Calculated properties

Within HSE06@PBE, orthorhombic SiO2 (C222_1, No. 20) (under uniaxial strain of +3% in the [001] direction) is found to have a theoretical energy gap of 7.39 eV. As measured, unstrained SiO2 (quartz, P3121) has a band gap of 9.0 eV (approximate).